Computed values

## Li5Zn6Sc3S13 (P3m1)
r2SCAN results
calculated energy band gap: 1.40 eV

## SrCaSn (Pnma), start: r²SCAN
GW (G0W0@r2SCAN) results
calculated energy band gap: 0.85 eV

## Na2CrMoS4 (P2/c)
HSE06 results
calculated energy band gap: 2.00 eV

## Ni5PbGeBi (I4mm)
r2SCAN+rVV10 results
calculated energy band gap: 0.00 eV

## rubidium tetrafluoroborate (RbBF4) (P-43m)
PBE results
calculated energy band gap: 7.03 eV

## Ba8Ni2Cd7 (I4/mmm)
r2SCAN results
calculated energy band gap: 0.00 eV

## Rb2NiVF6 (Fm-3m)
r2SCAN results
calculated energy band gap: 0.47 eV

## Rb2LiAlF6 (Fm-3m)
evGW0 results
calculated energy band gap: 13.03 eV

## IrGa (P213)
PBE results
calculated energy band gap: 0.00 eV

## CsAg2CuSe3 (P42/mmc)
r2SCAN+rVV10 results
calculated energy band gap: 0.00 eV

## Nd3NbO7 (Cmcm)
HSE06 results
remark: 4f levels left out
calculated energy band gap: 4.40 eV

## HfGeO4 (I41/a)
GW (G0W0@r2SCAN) results
calculated energy band gap: 6.86 eV

## BaLa2O4 (Cmcm)
HSE06 results
calculated energy band gap: 4.00 eV

## KBC2N4 (I-42d)
HSE06 results
calculated energy band gap: 5.72 eV

## Sr2RhAs (Cmcm)
HSE06 results
calculated energy band gap: 0.00 eV

## KAl(SO4)2 (P-3)
PBE results
calculated energy band gap: 5.78 eV

## ordered K1.5Na0.5S (Ibam)
r2SCAN results
calculated energy band gap: 2.78 eV

## Cu5Fe3Cr2S10 (P1)
HSE06 results
calculated energy band gap: 1.54 eV

## Li3NbSiN4 (I-4)
r2SCAN results
calculated energy band gap: 3.16 eV

## K2NaLiO2 (Ibam)
HSE06 results
calculated energy band gap: 4.27 eV

## CaGe2Cl4 (C2/m)
HSEsol results
calculated energy band gap: 1.24 eV

## Ba3CaSi2O8 (P-3m1)
HSE06 results
calculated energy band gap: 6.40 eV

## Sr2NH2(NH2) (Imm2)
DD-RSH-CAM with spin-orbit coupling results
calculated energy band gap: 4.83 eV

## Li3B2O4F (P-1)
HSE06 results
calculated energy band gap: 7.32 eV

## CsBeF3 (Pnma)
r2SCAN+rVV10 results
calculated energy band gap: 7.74 eV

## chalcopyrite InAlAs2 (I-42d)
an optimally tuned hybrid with spin-orbit coupling results
calculated energy band gap: 1.67 eV

## K2Pd3S4 (Fddd)
HSE06 results
calculated energy band gap: 2.23 eV

## wurtzite MgSe (P63mc)
GW (G0W0@HSE06) results
calculated energy band gap: 4.78 eV
measured: MgSe (zinc blende, F-43m): band gap = 4.05 eV (300 K)

## CrThSe3 (Pnma)
r2SCAN results
calculated energy band gap: 0.38 eV

## NaAlTe2 (P-4m2)
HSE06 results
calculated energy band gap: 1.87 eV

## lithium selenide (Li2Se) (P63mc)
r2SCAN results
calculated energy band gap: 3.46 eV

## KB3C (Pnma)
HSE06 results
calculated energy band gap: 1.63 eV